| Formula | Symmetry | System | observed | Functional | Remark | Result |
|---|---|---|---|---|---|---|
| PbSnSe$_{2}$ | - | free-standing 2D crystal, bilayer, one layer rotated by 180°, Pb over deeper-lying Se | - | DFT (LDA) | - | density of states within about 0.2 eV of the Fermi level 0.292 states/eV per atom |
| LuAgTe$_{2}$ | P$\bar{3}$m1 | - | - | DFT-r2SCAN | - | volume 28.1 Å³/atom |
| Nb$_{5}$V$_{5}$Cr$_{2}$ | Pmmm | superlattice with 1/1 periodicity | - | MACE-MPA-0 (machine-learned potential) | - | energy of formation 0.06 eV/atom |
| Hf$_{4}$Au$_{2}$AlIn | P4/mmm | superlattice with 1/1 periodicity | - | DFT (LDA) | - | density of states within about 0.4 eV of the Fermi level 0.825 states/eV per atom |
| AgCuAl$_{2}$Se$_{2}$Te$_{2}$ | C2 | - | - | PET-OMat-S+D3(BJ) (machine-learned potential) | - | elastic Debye temperature 218.1 K |
| MgCdScN | P2/c | superlattice with 2/2 periodicity | - | DFT-r2SCAN | - | mean distance from Mg to its 3 nearest neighbours 2.099 Å; mean distance from Cd to its 3 nearest neighbours 2.376 Å |
| HgZnS$_{2}$ | Cm | - | - | DFT-PBEsol | - | energy of formation -0.48 eV/atom |
| Li$_{2}$TaNbO$_{4}$ | P$\bar{6}$m2 | superlattice with 3/3 periodicity | - | DFT-r2SCAN | - | energy of formation -2.65 eV/atom |
| ScCu$_{2}$Ag$_{2}$Sn | P$\bar{4}$m2 | superlattice with 2/2 periodicity | - | PET-OMat-S (machine-learned potential) | doubtful: it relaxed to a cell whose proportions differ from the given one's by over 8% | energy of formation -0.12 eV/atom |
| SrLiSbTe$_{3}$ | P2$_{1}$/m | - | - | DFT-HSE06 | - | energy of formation -0.93 eV/atom |
| PbZnSeTe | - | sheet, two layers, turned 180°, Se over a hollow | - | vdW-DF3-opt1 | doubtful | electron affinity 4.53 eV |
| TiMnCo$_{4}$Sn$_{2}$ | P4/mmm | superlattice with 1/1 periodicity | - | SOGGA | - | volume 13.1 Å³/atom |
| VAgAu | C2/m | superlattice with 2/2 periodicity | - | DFT-r2SCAN | - | density of states within about 0.4 eV of the Fermi level 0.567 states/eV per atom |
| NiPdSi | P4/nmm | - | - | DFT-r2SCAN | - | volume 12.6 Å³/atom |
| Y$_{3}$CdN | P4/mmm | - | - | DFT-PBEsol | - | density of states within about 0.4 eV of the Fermi level 0.956 states/eV per atom |
| La$_{2}$Y$_{2}$Mg$_{2}$AlGa | Pma2 | superlattice with 2/2 periodicity | - | DFT-PBEsol | - | energy of formation -0.30 eV/atom |
| molybdenum monoarsenide (MoAs) | P$\bar{6}$m2 | - | - | RPA@r2SCAN | - | energy of formation -0.28 eV/atom |
| Ta$_{3}$Ti$_{3}$Ge$_{2}$ | R32 | superlattice with 1/1 periodicity | - | DFT-HSE06 | - | density of states within about 0.4 eV of the Fermi level 0.884 states/eV per atom |
| W3Au | Pm-3n | - | - | DFT-PBEsol | - | energy of formation 0.29 eV/atom |
| La$_{2}$Pt$_{2}$CuAuZn$_{4}$ | P2$_{1}$/m | superlattice with 2/2 periodicity | - | DFT-r2SCAN | - | mean distance from Au to its 4 nearest neighbours 2.585 Å; mean distance from Cu to its 4 nearest neighbours 2.500 Å |
| Zn2C | Fm-3m | - | - | B3LYP | - | median energy of the optical transitions 5.224 eV |
| AlGaTeSSe | Pc | superlattice with 2/2 periodicity | - | DFT-PBEsol | - | volume 28.1 Å³/atom |
| americium oxychloride (AmOCl) | P4/nmm | - | - | TM | doubtful | density of states within about 0.4 eV of the Fermi level 1.308 states/eV per atom; spin polarisation near the Fermi level 100 % |
| Ac$_{2}$H$_{2}$ClFI$_{2}$ | R3m | superlattice with 2/2 periodicity | - | HSE03 | - | calculated band gap 2.09 eV |
| Au$_{3}$GaTe$_{2}$Se$_{2}$ | Cm | superlattice with 2/2 periodicity | - | DFT-r2SCAN | - | calculated band gap 0.00 eV |
| MoNi$_{3}$Cu$_{2}$Pd$_{2}$ | Pmm2 | superlattice with 1/1 periodicity | - | PET-OMat-S (machine-learned potential) | - | energy of formation 0.09 eV/atom |
| chalcopyrite CuGaS2 | I-42d | - | band gap = 2.43 eV (chalcopyrite, direct) | r2SCANh | - | calculated band gap 1.97 eV |
| Rh$_{3}$Ni | Pm$\bar{3}$m | - | - | DFT-PBEsol | - | energy of formation 0.06 eV/atom |
| RbScSeS | Pm | superlattice with 1/1 periodicity | - | DFT-PBEsol | doubtful | hole mass (harmonic mean over directions) 0.453 m_e |
| MnCo3 | P4/mmm | - | - | MEAM (force field) | - | volume 11.2 Å³/atom |
| La$_{2}$C$_{2}$N$_{4}$BrCl | Pm | superlattice with 1/1 periodicity | - | SevenNet-0 (machine-learned potential) | - | shear modulus (Hill average) 26.40 GPa; Young's modulus (Hill average) 70.46 GPa; highest zone-centre vibration of the computed cell 2033 cm⁻¹; Poisson's ratio (Hill average) 0.335; longitudinal speed of sound in a polycrystal 4.761 km/s; transverse speed of sound in a polycrystal 2.373 km/s |
| WIr$_{4}$ | I4/m | - | - | vdW-DF-C09 | - | density of states within about 0.4 eV of the Fermi level 0.864 states/eV per atom |